DFT results

crystal & symmetry & theory & result \\
\hline
Mo19FeSi40 (molybdenum iron silicide) & C222 & r²SCAN & calculated energy gap 0.0 eV \\
Hf-Pd-Zn compound HfPd2Zn & I4/mmm & r²SCAN & rigidity modulus 55 GPa; Young's modulus E 148 GPa \\